Computed values

formula  space group  method  result
ordered K0.5Na1.5Se  P-4m2  DFT (PBE)  ρ 2.474 g/cm3; average nearest-neighbor distance 3.049 Å; a-axis lattice constant 5.018 Å; unit-cell parameter c 7.093 Å; average distance between K and its 4 nearest neighbours 3.150 Å; average distance between Na and its 4 nearest neighbours 3.049 Å
MgZn2Al2Si3N8  Pm  DFT (PBEsol)  ρ 4.032 g/cm3; average nearest-neighbor distance 1.809 Å; a-axis lattice constant 5.480 Å; b-axis lattice constant 3.052 Å; unit-cell parameter c 9.991 Å; angle β between the conventional lattice vectors a and c 92.68 degrees
In3GaP2Sb2  Fmm2  DFT (PBEsol)  ρ 5.286 g/cm3; average nearest-neighbor distance 2.534 Å; a-axis lattice constant 8.556 Å; b-axis lattice constant 8.649 Å; unit-cell parameter c 12.22 Å; average distance between In and its 4 nearest neighbours 2.685 Å
BaSrTiHfO6  I-4  DFT (PBEsol)  ρ 6.979 g/cm3; average nearest-neighbor distance 2.130 Å; a-axis lattice constant 5.681 Å; unit-cell parameter c 8.071 Å; average distance between Sr and its 12 nearest neighbours 2.846 Å; average distance between Ba and its 12 nearest neighbours 2.848 Å